Simulation summary

crystal  symmetry  case  functional  remark  CBM effective mass [m_e]
Cl6GeZn  -  2D slab  r2SCAN  doubtful  2.75
ordered Ba3Si0.5Ge0.5O5  I-42m, #121  -1% biaxial strain in the (110) plane  PBEsol  -  0.51
Pb2ZrSnO6  P4/mmm  -  r2SCAN  -  0.30
PAsO4  Pnma  -3% biaxial strain in the (100) plane  rev-vdW-DF2  -  1.18
AlGaInN3  P3m1, #156  +3.6% uniaxial strain along [11-20]  PBEsol  -  0.14
AgAuSe  Cmme  -  rev-vdW-DF2  -  0.52
SnPtS4  P3m1  -  LDA  -  0.55
ordered Mg0.5Cd0.5HfO3  R3, #146  -  LDA  -  0.46
ordered ZnS0.5Se0.5  R3m, #160  at 2 GPa  PBE  -  0.14
ordered Na2S0.5Se0.5  P4/mmm, #123  +1% biaxial strain in the (001) plane  LDA  -  0.24
CaH4Rb2  I4/mmm, #139  -3% biaxial strain in the (110) plane  PBEsol  -  0.75
Ba2HfZrO6  P4/mmm  at 4.5 GPa  LDA  -  0.46